| Crystal | System | Method | Remark | ε(+1/-1) relative to the valence band maximum of bixbyite In$_{2}$O$_{3}$ [eV] |
|---|---|---|---|---|
| interstitial H near the interface of amorphous Al2O3 on bixbyite In2O3(001) | 1.3 Å into the bixbyite In2O3 from interface 2, bonded to 1 O at charge +1, bonded to 1 In at charge -1 | TASK | one site in one model; one charge is only metastable; its depth differs with its charge; the same calculation in HSE06 missed its lab check | 3.40 |